DFT results

AgAuZnSiTe4 [I-4] by HSE06 → V/N 29.8 Å³/atom
Zr2SSeTe2 [P3m1], +0.5% uniaxial strain along [11-20] by r²SCAN+D3(BJ)-ATM → density of electronic states g(E) within roughly 0.2 eV on either side of the Fermi level 0.113 states/eV per atom, energy relative to the unstrained structure 0.154 meV/atom, tension-positive uniaxial stress 0.416 GPa
CrSe<sub>2</sub> [Pa-3], at the lattice parameters of CrS<sub>2</sub> by TM → density of electronic states g(E) within roughly 0.4 eV on either side of the Fermi level 0.332 states/eV per atom, spin polarization P close to the Fermi level -82.86 %, maximum site-projected spin moment 2.256 Bohr magnetons
GaB<sub>2</sub>N<sub>2</sub>P [I-4m2], biaxial ε<sub>∥</sub> = -1%, (110) plane by r²SCAN → V/N 9.5 Å³/atom
Ta<sub>5</sub>Pt [Cmmm] by RPA@r²SCAN (remark: doubtful: it includes the strain energy of another functional's geometry) → ΔH<sub>f</sub> -0.23 eV per atom
Cd<sub>7</sub>Sn [Fm-3m] by HSE06 → V/N 23.1 Å³/atom
BaTcN<sub>3</sub> [Cmcm] by MS-PBEl (remark: doubtful: the average over energy may be far from the value at the Fermi level itself, and can even change the other way) → density of electronic states g(E) within roughly 0.2 eV on either side of the Fermi level 0.342 states/eV per atom
rock-salt CsF [Fm-3m], +1.6% uniaxial strain along [001], other dimensions held by GW (G0W0@PBE) → calculated minimum direct energy gap 8.520 eV
AlB<sub>4</sub>N<sub>5</sub> [I-4m2], at p = 7.5 GPa by r²SCAN → volume change -2.107 %
FeGa [Pm-3m] by LDA → bulk modulus K 219 GPa
ordered GaTe<sub>0.5</sub>Se<sub>0.5</sub> [P-6m2], ε_[11-20] = -2.4%, uniaxial by r²SCAN+D3(BJ) → lowest Γ-point phonon frequency excluding acoustic modes (imaginary reported as negative) 16.72 1/cm
Ca<sub>3</sub>LaFe<sub>4</sub>C<sub>4</sub> [I4mm] by LDA → density of electronic states g(E) within roughly 0.4 eV on either side of the Fermi level 0.736 states/eV per atom
LuAgO<sub>2</sub> [P6<sub>3</sub>/mmc] by SevenNet-l3i5 (machine-learned potential) → V/N 15.8 Å³/atom
Zr<sub>3</sub>Cu<sub>4</sub>Ga<sub>2</sub> [P-62m] by PET-MAD-S 1.6 (machine-learned potential) → stiffness matrix element C44 78.19 GPa, VRH Poisson's ratio 0.281, polycrystalline longitudinal sound velocity 5.141 km s⁻¹, S-wave velocity of the polycrystalline material 2.838 km s⁻¹, elastic Debye temperature θ<sub>D</sub> 374.1 K
LaInO<sub>3</sub> [P6<sub>3</sub>/mmc], biaxial ε<sub>∥</sub> = -2.4%, (0001) plane by HSE06 → a-axis lattice constant 3.731 angstrom, unit cell dimension c 12.68 angstrom, calculated density 6.557 g/cm^3, mean nearest-neighbour distance 2.172 angstrom, shortest bond length from In to its first coordination sphere 2.099 angstrom, longest In–neighbour distance in the first coordination sphere 2.154 angstrom
Al3BN2Sb2 [Cm] by PET-OMat-S (machine-learned potential) → modulus of rigidity (Hill average) 42.04 GPa, VRH Young's modulus 109.0 GPa, VRH Poisson's ratio 0.296, polycrystalline longitudinal sound velocity 5.605 km s⁻¹, S-wave velocity of the polycrystalline material 3.015 km s⁻¹, elastic Debye temperature θ<sub>D</sub> 395.2 K